Simulation summary

Crystal & Case & Functional & Remark & Result \\
\hline
O vacancy near the amorphous-Al2O3/bixbyite-In2O3(001) interface & 3.1 Å into the amorphous Al2O3 from interface 2, at a site bonded to 3 Al, Fermi level at the VBM of bixbyite In2O3, against O2 molecules & HISS & one site in one model; not converged with the cell's size; a lower structure may be missing; not checked against measurements & defect formation energy in charge state +2 -2.99 eV \\
AlBr2 adsorbed on Al-terminated D023-ZrAl3(110) & - & r2SCAN+rVV10//rev-vdW-DF2 & the same calculation in rev-vdW-DF2 missed its lab check & energy of formation from Al(s), HBr(g) and H2(g) -3.67 eV \\
Ge_Al near the a-Al2O3/a-InGa3Zn2O8 interface & 0.1 Å into the amorphous InGa3Zn2O8 from interface 1, at a site bonded to 5 O, Fermi level at the VBM of amorphous InGa3Zn2O8, against Ge and fcc Al & r2SCAN & one site in one model; not checked against measurements & defect formation energy in charge state +1 1.96 eV \\
a-InGaZnO4 (cooled at 3 K/ps) with interstitial H & mean over 3 sites with 1 In + 2 Zn around the hydroxyl's O, Fermi level at the conduction band minimum, against ½H2 & HSE06 & a learned potential made the glass; not checked against measurements & formation energy in charge state +1 -0.68 eV \\
Co(PF3)3 on the (0001) surface of cobalt & - & rev-vdW-DF2 & this method missed its lab check; a bond is so stretched that an adsorbate may be little more than its pieces; a ligand is bound by another atom than usual; some starts fell apart, so it may be short-lived & formation energy relative to Co(s), HF(g), PH3(g) and H2(g) -7.27 eV \\
Zn_Si near the a-SiO2/a-InGaZnO4 interface & 2.3 Å into the amorphous SiO2 from interface 1, at a site bonded to 4 O, Fermi level at the VBM of amorphous InGaZnO4, against hcp Zn and Si & r2SCAN & one site in one model; includes a wider rearrangement of the stack; not converged with the cell's size; not checked against measurements & defect formation energy in charge state +1 7.59 eV; defect formation energy in charge state 0 7.96 eV \\
O-vacancy defect near the interface of an amorphous La2O3 film on amorphous SiO2 & 4.9 Å into the amorphous La2O3 from interface 1, at a site bonded to 4 La, Fermi level at the VBM of amorphous La2O3, against O2 molecules & HISS & one site in one model; includes a wider rearrangement of the stack; not converged with the cell's size; not checked against measurements & defect formation energy in charge state +1 1.26 eV; defect formation energy in charge state 0 5.70 eV; defect formation energy in charge state -2 15.58 eV \\
an O vacancy near the interface of HfO2 on GaN(0001) & 1.9 Å into the amorphous HfO2 from interface 2, the N face, (000-1), of GaN against HfO2, at a site bonded to 2 Hf, Fermi level at the VBM of GaN, against O2 molecules & r2SCAN & one site in one model; a nearby site is lower; a lower state of another sort isn't counted; includes a wider rearrangement of the stack; not converged with the cell's size; a lower structure may be missing; not checked against measurements & defect formation energy in charge state +2 1.10 eV \\
O(ads) on Ru(10-15) precovered by 1,3-cyclohexadiene at 1.2 molecules per nm² & 1.69 nm² cell, chd: 1,3-cyclohexadiene & RPBE//rev-vdW-DF2 & the same calculation in rev-vdW-DF2 missed its lab check on clean surfaces & reaction energy of formation from gaseous H2O and gaseous H2 -0.49 eV \\
CHCCCO on the (100) surface of iridium & - & rev-vdW-DF2 & this method missed its lab check & energy of formation from CH4(g), H2O(g) and H2(g) 4.87 eV \\
vacant C site near the interface of SiO2 on 4H-SiC(11-20) & 2.3 Å into the 4H-SiC from interface 1, at a site bonded to 4 Si, Fermi level at the VBM of 4H-SiC, against graphite & r2SCAN & one site in one model; the carrier is trapped on other atoms nearby; involves a charge that breaks a bond of the interface's own; not checked against measurements & defect formation energy in charge state +1 1.91 eV; defect formation energy in charge state 0 2.87 eV \\
N-doped amorphous Ga-Zn-O (one N_O, Ga:Zn = 1:1) & at an O site originally bonded to Ga at 1.85 Å, Ga at 1.89 Å, Zn at 1.97 Å, Fermi level at the conduction band minimum, against ½N2 and ½O2 & HSE06 & a learned potential made the glass; not checked against measurements, and a related check on crystals missed; one site in one model & formation energy in charge state +1 6.35 eV \\
atomic H on the (110) facet of RhAl terminated by both Al and Rh, precovered with 3.0 N(CH3)2 per square nanometre & 1.01 nm² cell & rev-vdW-DF2 & this method missed its lab check on clean surfaces & ΔE_f (vs. H2(g)) -0.49 eV; ΔE_ads relative to the clean surface (positive = weaker adsorption) 0.01 eV \\
cyclic CH(CH3)CH2N(CH3)2SiHO adsorbed on the Ni(111) surface & - & optB88-vdW//rev-vdW-DF2 & the same calculation in rev-vdW-DF2 missed its lab check & formation energy with respect to gaseous CH4, NH3, SiH4, H2O and H2 1.38 eV \\
Cl_i defect in amorphous In-Zn oxide, cation ratio In:Zn = 2:1 & at a site where it rests at charge -1 as a chloride ion, with Cl bonded to Zn at 2.40 Å, In at 2.62 Å, In at 2.68 Å, Fermi level at the conduction band minimum, against ½Cl2 & DD-PBE0 & a learned potential made the glass; not checked against measurements; one site in one model; includes a lasting rearrangement of the glass & formation energy in charge state -1 -0.65 eV \\
fluorine-on-oxygen substitutional defect in amorphous indium-gallium-zinc oxide (In:Ga:Zn molar ratio of 1:3:6) & at an O site originally bonded to Ga at 1.83 Å, Zn at 1.94 Å, Zn at 1.94 Å, Zn at 2.40 Å, Fermi level at the conduction band minimum, against ½F2 and ½O2 & DD-PBE0 & a learned potential made the glass; not checked against measurements; one site in one model & formation energy in charge state +1 -0.11 eV \\